Computed values

Task: estimate the r²SCAN on r²SCAN+rVV10 geometries result for a surface Cu atom (bonded to 9 Cu, and to C and W of the adsorbate; 0.1 Å above the adsorbate-free surface's top heavy atom; one of 2 alike) beside reacted W(CO)6 (split into C5O5W (on Cu) and CO (on Cu)) on clean Cu(111) (1.14 nm⁻² coverage) (remark: other products may be lower).
Answer: Bader effective charge of copper in the ground state 0.00 e and Cu Bader charge (core-hole state, incl. hole charge) 0.51 e